Crystal & Symmetry & Case & Method & Dopant formation energy ΔE$_f$ at E$_F$ = E$_{VBM}$ + E$_g$/2 [eV] \\
\hline
NaZn$_2$AlO$_4$ & Pmn2$_1$ & Li substitutional on Zn & the study of a defect (r2SCAN, against HSE06's band edges, with one trapped carrier's self-interaction removed) & 0.72 \\